Simulation summary

Calculations on an ordered alloy with B on 1 of 16 Ge sites in Ge (space group Fd-3m) (neutral Ge15B cell of symmetry F-43m, in shear on (111) along [11-2], other stresses relaxed) with GGA-PBEsol yield a shear stress based on instantaneous area at a shear strain γ of 1.4% of 0.50 GPa, a shear stress based on instantaneous area at a shear strain γ of 3.5% of 1.28 GPa, a shear stress based on instantaneous area at a shear strain γ of 7% of 2.41 GPa, a shear stress based on instantaneous area at a shear strain γ of 10.5% of 3.46 GPa, a shear stress based on instantaneous area at a shear strain γ of 14% of 4.37 GPa and a shear stress based on instantaneous area at a shear strain γ of 17.5% of 5.00 GPa.
Calculations on elemental ruthenium (space group P6_3/mmc) (fully relaxed (11-20)[0001] shear deformation) with r²SCAN yield a shear stress based on instantaneous area at a shear strain γ of 1.4% of 2.78 GPa, a shear stress based on instantaneous area at a shear strain γ of 3.5% of 6.87 GPa, a shear stress based on instantaneous area at a shear strain γ of 7% of 13.2 GPa and a shear stress based on instantaneous area at a shear strain γ of 10.5% of 17.8 GPa.
Calculations on tungsten monocarbide (space group P-6m2) (WC prototype, fully relaxed shear in the (0001)[2-1-10] slip system) with GGA-PBEsol (remark: past the first instability in r2SCAN) yield a shear stress based on instantaneous area at a shear strain γ of 17.5% of 43.0 GPa, a shear stress based on instantaneous area at a shear strain γ of 21% of 45.4 GPa, a shear stress based on instantaneous area at a shear strain γ of 23% of 46.1 GPa, a shear stress based on instantaneous area at a shear strain γ of 24.5% of 45.8 GPa, a shear stress based on instantaneous area at a shear strain γ of 26.2% of 44.4 GPa and a shear stress based on instantaneous area at a shear strain γ of 28% of 41.9 GPa.
With r²SCAN, we obtain for elemental tin (space group I4_1/amd) (tI4 white-tin structure, shear on (010) along [001], others relaxed) (remark: so low a stress is rough, and there may be a later peak) a shear stress based on instantaneous area at a shear strain γ of 1.4% of 0.39 GPa, a shear stress based on instantaneous area at a shear strain γ of 3.5% of 0.93 GPa, a shear stress based on instantaneous area at a shear strain γ of 5.2% of 1.30 GPa, a shear stress based on instantaneous area at a shear strain γ of 6.1% of 1.43 GPa, a shear stress based on instantaneous area at a shear strain γ of 7% of 1.49 GPa and a shear stress based on instantaneous area at a shear strain γ of 7.4% of 1.48 GPa.